## Na2Co(SeO4)2·2H2O in P-1
r²SCAN+U results
Pugh's ductility index (B/G): 1.96
P-wave velocity V_P: 4.83 km/s
transverse elastic wave velocity v_t: 2.67 km/s
Debye-averaged speed of sound: 2.97 km/s
T_Debye: 400 K
κ_ph,min: 1.2 W/(m K)

## SrCaNiF6 in P-31c
r²SCAN+U results
Pugh's ductility index (B/G): 2.69
P-wave velocity V_P: 5.26 km/s
transverse elastic wave velocity v_t: 2.62 km/s
Debye-averaged speed of sound: 2.94 km/s
T_Debye: 353 K
κ_ph,min: 0.95 W/(m K)

## Y4GeSe3 in I4/mmm
r2SCAN results
remark: metallic, and in good metals electrons carry most of the heat
Pugh's ductility index (B/G): 1.56
P-wave velocity V_P: 5.08 km/s
transverse elastic wave velocity v_t: 2.99 km/s
Debye-averaged speed of sound: 3.31 km/s
T_Debye: 340 K
κ_ph,min: 0.73 W/(m K)

## Ca4Cu3Ga in Pmm2
r2SCAN results
remark: metallic, and in good metals electrons carry most of the heat
Pugh's ductility index (B/G): 2.26
P-wave velocity V_P: 4.14 km/s
transverse elastic wave velocity v_t: 2.18 km/s
Debye-averaged speed of sound: 2.44 km/s
T_Debye: 251 K
κ_ph,min: 0.56 W/(m K)

## VFe2Pt2 in C2/m
r2SCAN results
remark: metallic, and in good metals electrons carry most of the heat
Pugh's ductility index (B/G): 2.57
P-wave velocity V_P: 4.72 km/s
transverse elastic wave velocity v_t: 2.39 km/s
Debye-averaged speed of sound: 2.68 km/s
T_Debye: 332 K
κ_ph,min: 0.91 W/(m K)

## SrNiIrCu in R3m
r2SCAN results
remark: metallic, and in good metals electrons carry most of the heat
Pugh's ductility index (B/G): 2.46
P-wave velocity V_P: 4.07 km/s
transverse elastic wave velocity v_t: 2.09 km/s
Debye-averaged speed of sound: 2.34 km/s
T_Debye: 259 K
κ_ph,min: 0.63 W/(m K)

## Nd2MgIrO6 in P21/c
r2SCAN results
Pugh's ductility index (B/G): 2.58
P-wave velocity V_P: 5.65 km/s
transverse elastic wave velocity v_t: 2.86 km/s
Debye-averaged speed of sound: 3.20 km/s
T_Debye: 415 K
κ_ph,min: 1.2 W/(m K)

## SmCoC2 in Cc
r2SCAN results
remark: metallic, and in good metals electrons carry most of the heat
Pugh's ductility index (B/G): 1.89
P-wave velocity V_P: 6.24 km/s
transverse elastic wave velocity v_t: 3.47 km/s
Debye-averaged speed of sound: 3.87 km/s
T_Debye: 496 K
κ_ph,min: 1.4 W/(m K)

## Tm6Zn23 in Fm-3m
r2SCAN results
remark: metallic, and in good metals electrons carry most of the heat
Pugh's ductility index (B/G): 1.78
P-wave velocity V_P: 4.24 km/s
transverse elastic wave velocity v_t: 2.40 km/s
Debye-averaged speed of sound: 2.67 km/s
T_Debye: 312 K
κ_ph,min: 0.77 W/(m K)

## Mn2B3 in Cmcm
r2SCAN results
remark: metallic, and in good metals electrons carry most of the heat
Pugh's ductility index (B/G): 1.06
P-wave velocity V_P: 8.16 km/s
transverse elastic wave velocity v_t: 5.27 km/s
Debye-averaged speed of sound: 5.79 km/s
T_Debye: 855 K
κ_ph,min: 2.6 W/(m K)

## Ca3NiGe3 in C2/m
r2SCAN results
remark: metallic, and in good metals electrons carry most of the heat
Pugh's ductility index (B/G): 1.53
P-wave velocity V_P: 5.09 km/s
transverse elastic wave velocity v_t: 3.01 km/s
Debye-averaged speed of sound: 3.33 km/s
T_Debye: 356 K
κ_ph,min: 0.79 W/(m K)

## SbN2F5 in Immm
r²SCAN+rVV10 results
Pugh's ductility index (B/G): 1.71
P-wave velocity V_P: 3.12 km/s
transverse elastic wave velocity v_t: 1.79 km/s
Debye-averaged speed of sound: 1.99 km/s
T_Debye: 234 K
κ_ph,min: 0.58 W/(m K)

## Y6RhTe5 in C2/m
r²SCAN+rVV10 results
remark: metallic, and in good metals electrons carry most of the heat
Pugh's ductility index (B/G): 1.62
P-wave velocity V_P: 4.00 km/s
transverse elastic wave velocity v_t: 2.32 km/s
Debye-averaged speed of sound: 2.58 km/s
T_Debye: 250 K
κ_ph,min: 0.51 W/(m K)

## SrCaZnIn in F-43m
r2SCAN results
remark: metallic, and in good metals electrons carry most of the heat
Pugh's ductility index (B/G): 1.74
P-wave velocity V_P: 3.66 km/s
transverse elastic wave velocity v_t: 2.09 km/s
Debye-averaged speed of sound: 2.32 km/s
T_Debye: 225 K
κ_ph,min: 0.46 W/(m K)

## C20H44Li2N4 in P-1
r²SCAN+rVV10 results
Pugh's ductility index (B/G): 2.33
P-wave velocity V_P: 4.02 km/s
transverse elastic wave velocity v_t: 2.10 km/s
Debye-averaged speed of sound: 2.35 km/s
T_Debye: 356 K
κ_ph,min: 1.2 W/(m K)

## Sr5Ca3 in P4/mmm
r2SCAN results
remark: metallic, and in good metals electrons carry most of the heat
Pugh's ductility index (B/G): 2.32
P-wave velocity V_P: 3.07 km/s
transverse elastic wave velocity v_t: 1.61 km/s
Debye-averaged speed of sound: 1.80 km/s
T_Debye: 144 K
κ_ph,min: 0.25 W/(m K)